DFT results

Formula, Symmetry, Case, Method, Remark, Result
Cs4AgHgO4, C2/m, -, DFT (r2SCAN), -, density 5.38 g/cm³; energy above competing phases 47 meV/atom; cohesive energy 2.76 eV/atom
BiAuO2, C2/c, -, DFT (r2SCAN), -, density 9.44 g/cm³; cohesive energy 3.60 eV/atom
Rb3GdCu2S4, R-3m, -, DFT (r2SCAN), -, volume 25.1 Å³ per atom
Sc2AlC2Cl, R3m, -, hybrid DFT (HSE06), -, calculated band gap 1.11 eV
NaAgFe2O4, P-3m1, (01-12) slab, "learned potential, on a structure that it relaxed and DFT didn't", -, "adsorption energy of O by a learned potential, which relaxed the structure 3.26 eV; adsorption energy of OH by a learned potential, which relaxed the structure 1.14 eV; adsorption energy of OOH by a learned potential, which relaxed the structure 4.50 eV"
MgNi2Ge, Fm-3m, -, DFT (r2SCAN), -, net moment 0.00 μB per atom
Sm2Bi, Pnma, -, DFT (r2SCAN), 4f moments left out, net moment 0.36 μB per atom
Sr3V2H2O5, I4/mmm, -, DFT (r2SCAN), -, energy of formation -2.34 eV per atom
IrAsTe, Pca21, -, DFT (r2SCAN), -, calculated band gap 0.96 eV
Dy3Te2S3, C2/m, -, DFT (r2SCAN), -, energy above competing phases 0 meV/atom
CrZrF6, I4/mmm, -, DFT (r2SCAN), -, energy of formation -3.51 eV per atom
CsFeO2, Ima2, -, DFT-PBE, -, energy of formation -1.49 eV per atom